Computed values

HgTiO3 (mercury titanate) (R-3, no. 148), (11-23) face by r2SCAN => surface energy 0.65 J/m²